Simulation summary

formula & space group & system & theory & remark & volume [Å³ per atom] \\
\hline
Ti2Sb & Pnma & - & PET-OMat-S (machine-learned potential) & - & 19 \\
Sr2ZrPt3Sb4 & P-4m2 & - & CHGNet 0.3.0 (machine-learned potential) & doubtful: it relaxed to a cell whose proportions differ from the given one's by over 8% & 24 \\
Mo₂TaC₂ & #166 & - & r²SCAN+rVV10 & - & 12 \\
NiCaSi₂ & #65 & - & HISS & - & 16 \\
Fe5Ge2 & Ibam & -1% biaxial strain in the (001) plane & r2SCAN meta-GGA & doubtful: it relaxed to a cell whose proportions differ from the given one's by over 8% & 13 \\
Ni3Ga & I4/mmm & +1.5% uniaxial strain along [110] & HSE06 hybrid DFT & - & 11 \\
TiZr₃Ba₄O₁₂ & #123 & at a pressure of 6 GPa & DFT (PBEsol) & - & 14 \\
ZrHf₂Se₄Te₂ & #164 & (0001) plane strained biaxially by +0.5% & rev-vdW-DF2 & - & 27 \\
CoVGe₂ & #129 & (001) plane strained biaxially by +1% & SevenNet-l3i5 (machine-learned potential) & - & 14 \\
BiBa₅AsO₂ & #8 & - & r2SCAN meta-GGA & - & 33 \\
Fe₅Si & #65 & - & PET-OMat-S (machine-learned potential) & - & 11 \\
C₅N₄ & #161 & (112̄0) plane strained biaxially by +2% & HSE06+D3 & - & 16 \\